Calculated properties

Q: What does r2SCAN+rVV10 give for aluminum oxyhydroxide (R3m)?
A: The net magnetic moment is 0.00 μB/atom.

Q: What does r2SCAN meta-GGA give for Ca2(SO4)S (Pbcm)?
A: The net magnetic moment is 0.00 μB/atom.

Task: estimate the r2SCAN meta-GGA result for tantalum vanadium oxide (TaV<sub>3</sub>O<sub>10</sub>) (P4).
Answer: net magnetic moment 0.00 μB/atom

Q: What does r2SCAN meta-GGA give for AlGaBeGeN<sub>4</sub> (I-4)?
A: The net magnetic moment is 0.00 μB/atom.

Task: estimate the r2SCAN+rVV10 result for TlAl3(BO3)4 (C2/c).
Answer: net magnetic moment 0.00 μB/atom

Task: estimate the rev-vdW-DF2 result for the Ti-Nb-Au compound TiNbAu (P4/nmm).
Answer: net magnetic moment 0.00 μB/atom

Q: What does r2SCAN meta-GGA give for AgPS (Pnma)?
A: The net magnetic moment is 0.00 μB/atom.

Task: estimate the r2SCAN meta-GGA result for lithium yttrium nitride (Li<sub>3</sub>YN<sub>2</sub>) (Ia-3).
Answer: net magnetic moment 0.00 μB/atom

Q: What does r2SCANh give for NiGe(OH)6 (P21) (remark: the magnetic order is undecided)?
A: The net magnetic moment is 0.00 μB/atom.

Q: What does r2SCAN meta-GGA give for Hf<sub>3</sub>Ca<sub>2</sub>C<sub>3</sub>O<sub>2</sub> (I4/mmm)?
A: The net magnetic moment is 0.00 μB/atom.

Task: estimate the r2SCAN meta-GGA result for InLaBaSiO<sub>6</sub> (F-43m).
Answer: net magnetic moment 0.00 μB/atom

Task: estimate the DFT (PBEsol) result for potassium magnesium aluminum germanide (K<sub>2</sub>MgAlGe<sub>2</sub>) (P-4m2).
Answer: net magnetic moment 0.00 μB/atom

Q: What does r2SCANh give for Ba35GdGe16O4 (Pm) (remark: the magnetic order is undecided)?
A: The net magnetic moment is 0.14 μB/atom.

Task: estimate the r2SCAN+rVV10 result for yttrium indium sulfide (YInS<sub>2</sub>) (P6<sub>3</sub>/mmc).
Answer: net magnetic moment 0.00 μB/atom

Q: What does r2SCAN+rVV10 give for rubidium mercury iodide (RbHgI<sub>3</sub>) (P4/mmm)?
A: The net magnetic moment is 0.00 μB/atom.

Q: What does r2SCAN meta-GGA give for aluminum vanadium tungsten oxide (Al<sub>15</sub>V<sub>3</sub>W<sub>22</sub>O<sub>96</sub>) (P1)?
A: The net magnetic moment is 0.00 μB/atom.